{"compound": "α-cristobalite SiO₂(101) surface with 4.9 single silanol groups per nm²", "system": "band of the wag of CH2 bonded to C and Zn (mixed with the rock of CH3 bonded to C; one mode per cell) at the reacting site after the step O-SiMe3* + ZnEt2 → O-ZnEt* + SiMe3Et (earlier: SiMe3(NMe2) binds at O-H and loses NMe2 as HNMe2), simulation cell of 1.6 nm²", "method": "r2SCAN+rVV10", "remark": "such values missed their lab check in r2SCAN+rVV10; the product may have lower forms", "wave number (harmonic) [cm⁻¹]": 1211, "harmonic frequency with H replaced by D [cm⁻¹]": 1003}